Simulation summary

| compound | space group | case | method | remark | ionization energy [eV] |
|---|---|---|---|---|---|
| (010)-oriented BaSiTe3 surface | No. 2 | 7.7 Å film | HSE12 | - | 5.72 |
| (110)-oriented ordered Cd0.5Hg0.5S surface | No. 122 | 4.1 Å film | r²SCAN+SOC | - | 5.93 |
| ordered W0.5Mo0.5S2 | No. 8 | two-dimensional (2D) nanosheet, 1 layer | DFT-LDA | - | 6.10 |
| (001)-oriented Sr2Sc2O5 surface | No. 12 | 11.1 Å film | r2SCAN meta-GGA | - | 5.47 |
| In2Al3Sb5 | Imm2 | (100) surface, 8.9 Å film | r2SCAN meta-GGA | - | 5.01 |
| (010)-oriented In2F3 surface | No. 12 | 4.3 Å film | EV93 | - | 5.15 |
| (010)-oriented germanium disulphide surface | No. 43 | 9.4 Å film | HISS | - | 7.44 |
| (010)-oriented ordered Sn0.5Ge0.25Si0.25 surface | No. 11 | 6.4 Å film, hydrogen-capped | HSE06 hybrid DFT | - | 5.04 |
| (010)-oriented strontium tellurate surface | No. 13 | 12.1 Å film | DFT (PBEsol) | - | 5.73 |
| KZnP | P-6m2 | (11-20) surface, 6.0 Å film | r2SCAN meta-GGA | - | 3.86 |
| Ra2GeO4 | I4/mmm | (100) surface, 10.1 Å film | DFT (PBEsol) | - | 3.32 |
| (010)-oriented ordered Hg0.6Zn0.4Se0.4Te0.6 surface | No. 8 | 6.5 Å film | r2SCAN meta-GGA | - | 5.35 |
| CdCN2 | R-3m | (10-10) surface, 6.1 Å film | r2SCAN meta-GGA | - | 5.43 |
| (110)-oriented Cs2NaTiF6 surface | No. 225 | 9.3 Å film | HISS | doubtful: this k-mesh is coarse for a metal | 5.34 |
| Li2TlAsI6 | - | (11-20) surface slab, about 11 Å thick (on the ordered crystal's own axes) | DFT-LDA | - | 6.29 |
| (010)-oriented Pb3SSe2 surface | No. 11 | 4.3 Å film | TASK | - | 4.89 |
| RbMnVCl6 | P312 | (11-20) surface, 6.3 Å film | r2SCAN meta-GGA | - | 6.40 |
| InAl2As3 | Pmn21 | (100) surface, 12.3 Å film | r2SCAN meta-GGA | - | 5.46 |
| (010)-oriented AuGaTe3 surface | No. 2 | 6.4 Å film | HSE06 hybrid DFT | - | 4.77 |
| (100)-oriented Ca2MoO5 surface | No. 5 | 4.3 Å film | MGGAC | - | 5.08 |
| (11-20)-oriented K2PbSnAs2 surface | No. 156 | 6.3 Å film | HISS+SOC | - | 3.66 |
| (010)-oriented Ag2HgGeS3Se surface | No. 8 | 15.9 Å film | rMS-RPBEl | - | 5.88 |
| (11-20)-oriented ordered Mg0.2Hg0.4Zn0.4Te surface | No. 160 | 4.5 Å film | AM05 | - | 5.39 |
| (311)-oriented barium boride surface | No. 221 | 5.1 Å film | HSE12s | - | 3.14 |
| PbSnTe2 | No. 38 | two-dimensional (2D) nanosheet, 2 layers | DFT (PBEsol) | doubtful | 3.95 |
| AgCrO3F | No. 12 | two-dimensional (2D) nanosheet, 2 layers | rVV10 | - | 7.57 |
| (010)-oriented RbCaBrI2 surface | No. 11 | 4.6 Å film | HISS | - | 7.49 |
| (010)-oriented SnGeSi surface | No. 74 | 4.2 Å film, hydrogen-capped | r2SCAN meta-GGA | - | 4.31 |
| FrSeO2F | P21/m | (010) surface, 13.2 Å film | r²SCAN+D3(BJ)-ATM | - | 6.75 |
| (010)-oriented double perovskite Sr2ScNbO6 surface | No. 14 | 5.7 Å film | r²SCAN+rVV10 | - | 5.11 |
| (10-10)-oriented CdSn3Se4 surface | No. 166 | 6.0 Å film | WC | - | 4.76 |
| Cd2HgTe3 | - | (010) surface slab, about 14 Å thick ({110} on the underlying cubic axes), with S for the outermost Te | TASK | - | 5.36 |